Calculated properties

formula	space group	case	functional	remark	result
Li2NiN	P-3m1	(10-10) surface	r²SCAN	-	work function 2.3 eV
BeAlBO4	Pnma	-	r²SCAN	-	rigidity modulus 181 GPa; Young's modulus 437 GPa
VSi2P4	R3m	-	r²SCAN	-	average volume per atom 19 Å³ per atom
Zr3O	Cmc21	-	GGA-PBEsol	-	computed band-gap energy 0.0 eV
BiGaO₅Zr	#9	-	the learned potential PET-MAD, at its own relaxed structure and not DFT's	-	mean atomic volume of the MLFF-optimized structure 13.90 Å³ per atom; formation energy ΔE_f with structures relaxed and evaluated by a machine-learned interatomic potential -2.409 eV per atom; machine-learned force field energy above the hull of competing phases at MLFF-optimised geometries 64 meV per atom
VPdAu	Imm2	-	r²SCAN	-	K_0 154 GPa
BaCrMoTe4	P1	-	r²SCAN	-	crystallographic density D_x 5.94 g cm⁻³; ΔE vs. competing phases 74 meV per atom; E_coh 3.70 eV per atom; total DOS at the Fermi energy 0.22 per eV per atom
(112) C₃Mn₃V₂ surface	#12	-	r²SCAN	-	γ_surf 1.6 J m⁻²
BaF₂HMnO₂PY₂	#160	-	r²SCAN	-	average volume per atom 16 Å³ per atom
AgInO(AsO4)	P-1	-	HSE06+D3	-	computed minimum direct band gap 2.41 eV; crystallographic density D_x 6.25 g cm⁻³
CuCoInO4	R3m	-	r2SCAN+U	-	E_f -1.3 eV per atom
γ-BBe₂FO₃	-	-	r²SCAN	-	magnetic moment 0.0 μB/atom
BeB2O4	I-4	-	r²SCAN	-	average volume per atom 7 Å³ per atom
Y2Be2SiO7	P-421m	(111) surface	r²SCAN	may be polar	γ_surf 1.6 J m⁻²
B₃Ba₃Ca₂ClO₉	#20	-	r²SCAN	-	E_f -3.1 eV per atom
Na₂Mn(SeO₄)₂·2H₂O	#14	-	r2SCAN+U	-	largest local moment 4.27 μB; magnetization 0.00 T; magnetic energy difference ΔE = E_other − E_FM (lowest-energy other order) -3 meV per magnetic atom
Cs₂FeNiO₄	#2	-	r2SCAN+U	-	computed minimum direct band gap 1.98 eV
H₁₁N₃₀ReSi₁₈	#1	start: r²SCAN	derived from DFT (r2SCAN)	-	E_g (r2SCAN starting point of G0W0) 0.90 eV
antiperovskite Ca3SnO	Pm-3m	-	r2SCAN+rVV10	-	rigidity modulus 53 GPa; Young's modulus 124 GPa
Mg11V5O16	P4/mmm	-	r2SCAN+U	-	E(lowest collinear) − E(spin spiral) 0.0 meV per magnetic atom; fraction of the spin-twist energy cost canceled by competing exchange interactions 0.00 %; departure from collinearity between the closest mutually rotated neighbouring moments in the spiral 0.00 °; spin-spiral twist rate q 0 ° per nm
Co₃Fe₄Ni	#123	-	r²SCAN	-	crystallographic density D_x 8.33 g cm⁻³; ΔE vs. competing phases 42 meV per atom; E_coh 4.84 eV per atom; total DOS at the Fermi energy 0.79 per eV per atom
Cs2ZnSn	Cmcm	start: r²SCAN	G₀W₀@r2SCAN	-	minimum direct G0W0 band gap (r2SCAN starting point) 1.30 eV; lowest direct bandgap relative to the fundamental bandgap (one-shot GW from r2SCAN) 0.00 eV
Ag3BiFe4O12	Im-3	-	r²SCAN	-	crystallographic density D_x 7.26 g cm⁻³; ΔE vs. competing phases 25 meV per atom; E_coh 4.23 eV per atom
SiTi₄	#57	-	r²SCAN	the magnetic order is undecided	magnetic moment 0.0 μB/atom
CN₂Si	#31	-	r²SCAN	-	rigidity modulus 151 GPa; Young's modulus 366 GPa
AlCrPtSe₄	#74	-	r2SCAN+rVV10	-	magnetic moment 0.0 μB/atom
Mg₆N₇Ti₈	#166	-	r²SCAN	-	rigidity modulus 75.1 GPa; Young's modulus 183 GPa
TaNb3C4	Cmmm	-	r²SCAN	-	average volume per atom 11 Å³ per atom
B₆N₁₄Nb₃₃	#150	-	r²SCAN	-	magnetic moment 0.0 μB/atom
Ba₇O₂₄SrTi₈	#107	-	HSE	-	average volume per atom 13 Å³ per atom
Cu₃P₂V	#166	-	r2SCAN+rVV10	-	crystallographic density D_x 5.84 g cm⁻³; ΔE vs. competing phases 176 meV per atom; E_coh 4.26 eV per atom; total DOS at the Fermi energy 0.27 per eV per atom
FeO₆SnTi	#10	-	r2SCAN+U+rVV10	-	crystallographic density D_x 5.06 g cm⁻³; ΔE vs. competing phases 67 meV per atom